First-principles data

When FrAgMgS2 (Cmme) is calculated with r2SCAN+rVV10, the hole mass (along a) is 0.36 m_e, the hole mass (along c) is 1.0 m_e and the hole mass (along b) is 39 m_e.
We ran r2SCAN+U on NiZnMg30O32 (P4/mmm, no. 123) and found that its hole mass (in the ab plane) is 14 m_e and its hole mass (along c) is 0.70 m_e.
When Be4H7Cl (Pmn21, no. 31) is calculated with r²SCAN, the hole mass (along b) is 1.9 m_e, the hole mass (along a) is 7.3 m_e and the hole mass (along c) is 20 m_e.
We ran r2SCAN+rVV10 on TaRbS3 (P21/m, no. 11) and found that its hole mass (along b) is 0.48 m_e, its hole mass (at 2° from a) is 1.2 m_e and its hole mass (at 2° from the normal to the ab plane) is 3.2 m_e.
We ran r²SCAN on K2PoO6H6 (R-3, no. 148) and found that its hole mass (in the ab plane) is 4.4 m_e and its hole mass (along c) is 0.93 m_e.
When TmSm2Rb3Te6 (C2/m, no. 12) is calculated with r2SCAN+rVV10, the hole mass (along a) is 0.38 m_e, the hole mass (along b) is 0.38 m_e and the hole mass (normal to the ab plane) is 2.5 m_e.
When Ag2TlCsI4 (I222, no. 23) is calculated with r2SCAN+rVV10, the hole mass (along b) is 0.59 m_e, the hole mass (along a) is 0.71 m_e and the hole mass (along c) is 1.9 m_e.
We ran r²SCAN on Cu2CeLaO2Te2 (P4mm, no. 99) and found that its hole mass (in the ab plane) is 9.7 m_e.
We ran r2SCAN+rVV10 on Hg3BeTe4 (I-42m) and found that its hole mass (in the ab plane) is 0.43 m_e and its hole mass (along c) is 0.42 m_e.
When TaAgO3 (Pnma, no. 62) is calculated with r²SCAN, the hole mass (along b) is 3.3 m_e, the hole mass (along c) is 4.8 m_e and the hole mass (along a) is 5.4 m_e.
We ran r²SCAN on YKSiS4 (P21, no. 4) and found that its hole mass (along b) is 1.0 m_e, its hole mass (at 35° from a) is 2.6 m_e and its hole mass (at 35° from the normal to the ab plane) is 9.2 m_e.
We ran r2SCAN+rVV10 on BeMgTe2 (I-42d, no. 122) and found that its hole mass (in the ab plane) is 0.67 m_e and its hole mass (along c) is 0.61 m_e.